Computed values

free-standing InSe monolayer with As at the In site was studied in r2SCAN+rVV10, where its favored charge state with the Fermi energy at the gap centre equals 0.00 e.
Within r2SCAN-D4/SMD//B3LYP-D4 with no outer waters, the displacement of H2O from neutral [BiF3(H2O)2] by F⁻ in water to give the [BiF4(H2O)]⁻ anion (remark: the same calculation in ωB97M-V/SMD missed its lab check; the method's mean absolute error on like measurements is 8.8 log units) is found to have a binding constant expressed as log10 K at 25 °C of 13.3.
Within rev-vdW-DF2, the decomposition of surface-bound Mo(PF)F to surface-bound Mo(PF) and fluorine adatom on Mo(110) (remark: this method missed its lab check) is found to have an activation energy from the adsorbed reactant of 0.59 eV.
An O atom (bonded to 4 In at 2.15 to 2.21 Å) in amorphous In-Zn oxide (In:Zn = 2:1) (defect-free, quenched sample 2) was studied in r2SCAN with semicore states (remark: such values missed their lab check; a learned potential made the glass), where its ¹⁷O quadrupole coupling constant (C_Q) equals 1.98 MHz.
Within r2SCAN+rVV10, wurtzite GaN with Zn on 2.08% of the cation sites and O on 2.08% of the anion sites (stress-free, one quasi-random Ga47ZnN47O cell, single domain) is found to have a piezoelectric tensor component e33 at fixed internal coordinates of -0.86 C m⁻², an internal-strain part of the piezoelectric stress constant e33 of 1.66 C m⁻² and an elastic constant C33 without internal-strain relaxation of 462 GPa.
F2 on clean Ir(111) (coverage 0.98 per nm², reacted: split into 2 × F (on Ir), 1 F-F bond opened) was studied in vdW-DF2 (remark: the same calculation in r2SCAN+rVV10 missed its lab check), where its adsorption energy of the reacted state relative to the gas-phase molecule (negative if exothermic) equals -4.97 eV.
Within rev-vdW-DF2, subsurface nitrogen occupying an interstitial position in Ru(0001) (1.7 N atoms/nm², most stable site 2.15 to 4.3 Å deep) is found to have a lowest of the three vibrational frequencies of N (host atoms fixed) of 409 cm⁻¹, a middle of the three vibrational frequencies of N (host atoms fixed) of 546 cm⁻¹ and a vibrational wavenumber of N in the frozen host (highest of its three modes) of 547 cm⁻¹.
A C atom (in C8H19HfN2; bonded to H, N, C and Hf) of the adsorbed product of the step O-Hf(NEt2)3* → O-Hf(NEt2)(NEtCHMe)* + HNEt2 (earlier: Hf(NEt2)4 binds at O-H and loses NEt2 as HNEt2) on hydroxylated α-cristobalite SiO2(101) (single silanols, 4.9 OH/nm²) (coverage 0.61 per nm²) was studied in r2SCAN ΔSCF on r2SCAN+rVV10 geometries (remark: its lab check passed, but had no case like this; the product may have lower forms), where its carbon 1s ionisation energy referred to the adsorbate-free surface's vacuum level after calibration against a single measured line equals 288.78 eV.